Simulation summary

Within r²SCAN, Zn₂AgMgSr (Imm2, No. 44) is found to have an electrons per atom (filled shells, Ag 4d) of 9.9, a band centre from the Fermi level (filled shells, Ag 4d) of -5.25 eV, an electrons per atom (filled shells, Zn 3d) of 10 and a band centre from the Fermi level (filled shells, Zn 3d) of -7.37 eV.